Simulation summary

A gallium-for-arsenic substitution in cubic titanium arsenide Ti4As3 (#220) (1 in every 12 substituted) was studied in r²SCAN, where its density of states within about 0.4 eV of the Fermi level equals 0.701 states/eV per atom.

monoclinic Mo2SSe7Sn2 (#6) was studied in r2SCAN+rVV10, where its density equals 6.016 g/cm³, its mean distance to the nearest neighbour equals 2.561 Å, its lattice constant a equals 6.530 Å, its lattice constant b equals 3.452 Å, its lattice constant c equals 12.42 Å and its β of the conventional cell equals 90.03 °.

Within r²SCAN, Ag substituting for Au (site 2 of 3) in Sr2Au4ZnAl3 (P-4m2) (5% Ag) is found to have a lattice constant a of 4.533 Å, a lattice constant c of 10.38 Å, a mean distance from the doped site to its 4 nearest neighbours of 2.672 Å and a change in volume per atom of 0.132 %.

Ag substituting for Sn in ZnSnSb2 (I-42d) (1 in 8) was studied in HSE06 (remark: doubtful: it includes the strain energy of another functional's geometry), where its substitution energy equals 1.83 eV.

A tellurium-for-selenium substitution (5-fold site) in orthorhombic strontium lutetium copper selenide SrLuCuSe3 (#63) (1 in every 18 substituted) was studied in HSE06, where its calculated widest gap near the Fermi level equals 1.923 eV and its calculated gap between filled and empty levels equals 1.923 eV.

The (1 0 0) surface plane of tetragonal intermetallic MgPtIn4 (#140) (10.3 Å thin film) was studied in HSE06 (remark: doubtful), where its density of states within about 0.2 eV of the Fermi level equals 0.484 states/eV per atom.

Within r²SCAN, Sb substituting for Bi in Ba2ScBiO6 (Fm-3m) (1 in 4) is found to have a substitution energy of -2.68 eV.

Within r2SCAN+SOC, the (1 0 1) surface plane of tetragonal intermetallic Zr2TiZn3 (#123) (9.2 Å thin film) is found to have a surface energy of 2.08 J/m².

monoclinic As2ClFMg2O8Pb2 (#5) was studied in SevenNet-l3i5 (machine-learned potential), where its formation energy equals -1.73 eV per atom.

Within GGA-PBEsol, the (0 0 1) surface plane of monoclinic lutetium vanadium oxide LuVO4 (#13) (10.1 Å thin film) is found to have an electron affinity of 5.00 eV.

Within rev-vdW-DF2, the (10-10) surface plane of trigonal niobium titanium carbide NbTi2C3 (#164) (10.7 Å thin film) is found to have a density of states within about 0.2 eV of the Fermi level of 0.305 states/eV per atom.

Within GGA-PBEsol, trigonal C2HfNTi2 (#156) is found to have an elastic constant C33 of 526.3 GPa, an elastic constant C44 of 208.0 GPa, a Poisson's ratio (Hill average) of 0.197, a longitudinal speed of sound in a polycrystal of 8.049 km/s, a transverse speed of sound in a polycrystal of 4.943 km/s and an elastic Debye temperature of 741.9 K.

The (1 0 1) surface plane of tetragonal intermetallic La5In3 (#140) (11.0 Å thin film) was studied in HISS (remark: doubtful: it includes the strain energy of another functional's geometry), where its surface energy equals 0.87 J/m².

The (0 0 1) surface plane of tetragonal intermetallic RhAg8 (#139) (8.1 Å thin film) was studied in vdW-DF-C09 (remark: doubtful), where its density of states within about 0.2 eV of the Fermi level equals 0.341 states/eV per atom.

tetragonal AgAsGa2Te2 (#119) was studied in PET-OMAD-S+D3(BJ) (machine-learned potential), where its shear modulus (Hill average) equals 20.28 GPa, its Young's modulus (Hill average) equals 54.42 GPa, its Poisson's ratio (Hill average) equals 0.342, its longitudinal speed of sound in a polycrystal equals 3.740 km/s, its transverse speed of sound in a polycrystal equals 1.833 km/s and its elastic Debye temperature equals 205.6 K.

A zinc-for-cadmium substitution in monoclinic CdH2O2 (#8) (1 in every 6 substituted) was studied in GGA-PBEsol, where its substitution energy equals -0.44 eV.